Computed values

* ZrN in Fm-3m, No. 225, in shear on (111) along [1-10], other stresses relaxed: DFT-r2SCAN stiffness of the softest long-wavelength acoustic wave (at 21% shear strain) 36.6 GPa
* CaO in Fm-3m, No. 225, in tension along [100], other stresses relaxed: DFT-r2SCAN stiffness of the softest long-wavelength acoustic wave (at 5% tensile strain) 60.3 GPa, stiffness of the softest long-wavelength acoustic wave (at 7.5% tensile strain) 47.8 GPa
* CuAl2 in I4/mcm, No. 140, C16 structure, in shear on (110) along [1-11], other stresses relaxed: DFT-r2SCAN stiffness of the softest long-wavelength acoustic wave (at 17.5% shear strain) 9.3 GPa
* FeAl in Pm-3m, No. 221, in tension along [111], other stresses relaxed: DFT-r2SCAN (remark: a lower, probably false magnetic state was set aside; run without spin, though a magnetic state lies lower at the highest stress) stiffness of the softest long-wavelength acoustic wave (at 12.5% tensile strain) 45.7 GPa, stiffness of the softest long-wavelength acoustic wave (at 15% tensile strain) 31.8 GPa